compound & space group & method & remark & r2SCAN activation energy for CO dissociation from the gas phase [eV] \\
\hline
Hf2NiAl3(10-11) & R-3m & DFT (r2SCAN) & on the Hf side of (10−11) & 0.00 \\